DFT results

1. NbMoSe4 (niobium molybdenum selenide) (P-6m2, no. 187), substitutional sulfur impurity at the selenium site (next to 3 Nb), sublattice concentration 1/16: PBE (remark: doubtful) N(E) within ~0.4 eV of EF 0.385 states/eV per atom
2. ZrMoTe4 (zirconium molybdenum telluride) (P21/m, no. 11), neutral vacancy on the tellurium sublattice (site 1 of 4), 24-atom host supercell: rVV10 N(E) within ~0.4 eV of EF 0.541 states/eV per atom
3. osbornite (NTi): WC N(E) within ~0.4 eV of EF 0.404 states/eV per atom
4. CHf2N2Zr (P3m1, no. 156), substitutional bismuth impurity at the hafnium site (next to 3 C and 3 N), sublattice concentration 1/8: r2SCAN N(E) within ~0.4 eV of EF 0.247 states/eV per atom
5. Co-Cu-Al compound CoCuAl2 (P4/mmm, no. 123), neutral aluminum-on-copper antisite defect, 32-atom host supercell: LDA N(E) within ~0.4 eV of EF 0.436 states/eV per atom
6. CNTi2 (R-3m, no. 166), neutral vacancy on the nitrogen sublattice, 28-atom host supercell: LDA N(E) within ~0.4 eV of EF 0.288 states/eV per atom
7. 1T-Se2Ti (P-3m1, no. 164), substitutional aluminum impurity at the titanium site, sublattice concentration 1/9: GFN1-xTB (tight binding) (remark: doubtful: it relaxed to a cell whose proportions differ from the given one's by over 8%) N(E) within ~0.4 eV of EF 0.929 states/eV per atom
8. Hf3Ti2N5 (R-3m): PBEsol N(E) within ~0.4 eV of EF 0.374 states/eV per atom